Computed values

C dangling bond (backed by three Si) near the interface of nitrided SiO2 on 4H-SiC(11-20), 0.8 Å into the 4H-SiC from interface 1
functional: HISS
remark: one site in one model; one charge is only metastable; the same calculation in HSE06 failed its lab check
transition level above valence band of 4H-SiC (+1/0): -0.36 eV